PET-OMat-S (machine-learned potential) run on SnGe4C [Cm] finished: bulk elastic modulus = 63 GPa
r2SCAN run on hexagonal antiperovskite Ba3BiN finished: volume per atom = 34.4 Å³ per atom
PBEsol run on (100)-oriented ordered Zr0.5Ti0.5O2 surface [C2/m], 15.2 Å thick film finished: electron affinity χ = 4.09 eV
PBE run on CuInSe2 [R3m], (11-20) surface, 8.3 Å film finished: nearest-neighbor distance averaged over all atoms = 2.462 Å, height difference between the highest and lowest nuclei in the film = 6.770 Å, shortest interatomic contact = 2.348 Å
PBE+D3(BJ) run on Mg3Zn2O5 [Immm], (010) surface, 8.6 Å film finished: ionisation energy = 5.19 eV
AM05 run on Al6ZnSiN8 [Pm], neutral Al vacancy defect (site 1 of 4), 32-atom supercell finished: calculated max. energy gap near E_F = 3.024 eV, calculated energy separation between the highest filled and lowest empty states = 0.056 eV
PBE+D3(BJ) run on ordered W0.5Mo0.5Te2 [Pmn2_1], free-standing 2D crystal, 3 layers thick finished: cleavage energy = 0.59 J m⁻²
PBE+D3(BJ) run on zinc-blende GaSb [F-43m] (remark: doubtful: the k-mesh, or the interpolation on it, may be too coarse) finished: v_L (polycrystal) = 3.665 km/s, polycrystalline transverse sound velocity = 1.837 km/s, Θ_D (elastic) = 198.8 K; vs observed: longitudinal speed of sound 4.26 km/s (298 K), transverse speed of sound 2.52 km/s, Debye temperature 266 K
PBE+D3(BJ) run on ilmenite-type ZnSnO3 [R-3] (remark: doubtful: it includes the strain energy of another functional's geometry) finished: enthalpy of formation = -1.59 eV atom⁻¹
r2SCAN run on ordered Sn0.5Ge0.5S [P2_1/m], free-standing 2D crystal, layer number N = 1 finished: ionisation energy = 4.93 eV
PET-OMAD-S+D3(BJ) (machine-learned potential) run on tetradymite-type Sb2SeTe2, free-standing 2D crystal, 2 layers thick finished: cleavage energy = 0.73 J m⁻²
SCAN run on LiOH [P4/nmm], Li-site Pb, -1% biaxial strain in the (001) plane, 1/8 doping (remark: doubtful: it includes the strain energy of another functional's geometry) finished: substitution energy E_sub = 6.44 eV
HSE06@PBE run on (11-20)-oriented ordered Cd0.5Zn0.5Se0.5Te0.5 surface [R3m], 6.6 Å thick film finished: electron affinity χ = 3.74 eV
PBEsol run on SnGe9Si2 [P3m1], neutral Sn antisite on the Ge site (site 5 of 9), 36-atom cell, μ_i = μ_i(pure element) finished: E_f = 0.24 eV
r2SCAN run on (100)-oriented Sn2Au surface [Pbca], 7.1 Å thick film (remark: doubtful: it includes the strain energy of another functional's geometry) finished: surface formation energy = 0.61 J m⁻²
PBE run on SnSb [I-4m2], (100) surface, 15.1 Å film finished: nearest-neighbor distance averaged over all atoms = 3.082 Å, height difference between the highest and lowest nuclei in the film = 12.27 Å, shortest interatomic contact = 3.026 Å